Simulation summary

Compound; Symmetry; Case; Method; Remark; Result; experiment
1T-NbS2; P-3m1; Li substituting for Nb, 1 in 9; optB88-vdW; doubtful: it includes the strain energy of another functional's geometry; substitution energy E_sub 1.23 eV; -
Au5Sn2Sb2; No. 12; (010) slab, t_film = 8.9 Å; N12; doubtful: the cells may differ in a second way, such as a distortion that only some of them made, so their differences needn't come from the stated change; vacuum work function 4.17 eV; -
Sc2Ir6B; Fm-3m; (111) surface, 9.2 Å film; HSE12s; doubtful: it includes the strain energy of another functional's geometry; surface energy γ 2.77 J m⁻²; -
Hf2ZrC3; No. 164; -; PBEsol; -; density of electronic states g(E) within roughly 0.4 eV on either side of the Fermi level 0.153 states/eV per atom; -
SrCa3Pd2Ni2As8; No. 8; -; PBEsol; -; formation energy -0.74 eV/atom; -
InSb3S6; Cmc21; sheet, 1 layer; TASK; -; conduction band minimum below the vacuum level 3.78 eV; -
TaMo8; No. 139; -; PET-MAD-S 1.6 (machine-learned potential); -; "Hill shear modulus 98.81 GPa; Hill Young's modulus EH 250.3 GPa; elastic stiffness constant C11 313.9 GPa; elastic stiffness constant C12 113.3 GPa; elastic stiffness constant C13 108.5 GPa; elastic stiffness constant C33 320.2 GPa"; -
DyTl3; No. 221; thallium-site cadmium (CdTl), site fraction 1/24; PBEsol; -; "total spin moment per cell 36.83 μ_B; max. atomic spin moment ms 4.622 μ_B"; -
Nb14MoRh; No. 123; neutral niobium monovacancy (VNb) (site 2 of 5), 32 atoms/cell; PBEsol; -; density of electronic states g(E) within roughly 0.4 eV on either side of the Fermi level 0.969 states/eV per atom; -
Ba2CN2I2; No. 12; neutral carbon on the iodine site (CI), 28-atom simulation cell, with respect to the elemental phases; r²SCAN; -; E_form 7.30 eV; -
ScSeS; No. 2; (100) slab, t_film = 11.2 Å; r²SCAN; -; surface energy γ 0.68 J m⁻²; -
Au3Cu2; No. 139; (110) slab, t_film = 8.0 Å; r2SCAN+D3(BJ)+SOC; doubtful: it includes the strain energy of another functional's geometry; surface energy γ 1.73 J m⁻²; Cu0.4Au0.6 (alloy): mean surface energy 0.91 J/m² (1123 K)
HfZr2CrN4; I-4m2; -; r²SCAN; -; "density of electronic states g(E) within roughly 0.4 eV on either side of the Fermi level 0.320 states/eV per atom; spin polarization near the Fermi level 27.84 %; max. atomic spin moment ms 2.913 μ_B"; -
Sr2Ni3; P-3m1; (10-10) surface, 7.0 Å film; TM; -; net magnetic moment μ 0.24 μB per atom; -
NiSeS; -; sulfur-site nitrogen (NS) in a sheet, doped with 25% nitrogen; HSE06; doubtful: this method may have relaxed the cell to another structure than the given one; density of electronic states g(E) within roughly 0.4 eV on either side of the Fermi level 0.320 states/eV per atom; -
MgRh2Al; P4/mmm; neutral Mg-on-Al antisite, 32-atom cell, from the pure elements; PBEsol; -; E_form 1.63 eV; -
stibnite antimony trisulfide; -; antimony-site manganese (MnSb) (5-fold site), site fraction 1/16; vdW-DF-cx; doubtful: it includes the strain energy of another functional's geometry; substitution energy E_sub 0.05 eV; -
pseudo-hollandite TlCr5S8; -; -; r²SCAN; not the ground state; max. atomic spin moment ms 2.907 μ_B; -
ZrCo4Ge6; I-42m; -; r²SCAN; -; V/N 14.7 Å³/atom; -
Mo5B2P; I4/mcm; Ta substituting for Mo (site 3 of 3), 5% Ta; r2SCAN+SOC; -; density of electronic states g(E) within roughly 0.4 eV on either side of the Fermi level 0.598 states/eV per atom; -
BaPbHf2O6; No. 38; hafnium-site niobium (NbHf), site fraction 1/6; HSE06; doubtful: it includes the strain energy of another functional's geometry; substitution energy E_sub 3.51 eV; -
Y5Ge3; No. 193; -; LDA; -; density of electronic states g(E) within roughly 0.4 eV on either side of the Fermi level 0.666 states/eV per atom; -
rock salt indium phosphide; -; indium-site aluminum (AlIn), site fraction 1/16; r²SCAN; -; "lattice parameter along the a axis 5.468 Å; doped-site bond distance d_avg, averaged over the 6 nearest neighbours 2.596 Å; change in cell volume per atom -1.302 %"; -
TiNiAl5; No. 160; -; optB86b-vdW; -; density of electronic states g(E) within roughly 0.4 eV on either side of the Fermi level 0.537 states/eV per atom; -
GeSi5; P63mc; -; HSE06; -; "computed largest gap near EF 0.966 eV; computed energy gap between occupied and unoccupied states 0.966 eV"; -
YbPt2B; No. 180; (11-20) slab, t_film = 8.9 Å; v2-sregTM; -; density of electronic states g(E) within roughly 0.2 eV on either side of the Fermi level 0.346 states/eV per atom; -
NbCuSn; No. 62; (010) slab, t_film = 5.8 Å; optB88-vdW; -; vacuum work function 4.50 eV; -
HfVGa; No. 74; -; PBEsol; doubtful: it relaxed to a cell whose proportions differ from the given one's by over 8%; density of electronic states g(E) within roughly 0.4 eV on either side of the Fermi level 0.904 states/eV per atom; -
IrF3; R-3c; -; PBEsol; -; computed VBM–CBM gap 1.09 eV; -
Na3LuCl6; No. 148; -; PBEsol; without LO-TO splitting; top zone-centre optical mode 275 1/cm; -
AuAg5; No. 123; -; PBEsol; -; V/N 16.7 Å³/atom; -
B5PAs3Sb; No. 160; -; HSE06; -; "computed largest gap near EF 1.131 eV; computed energy gap between occupied and unoccupied states 1.131 eV"; -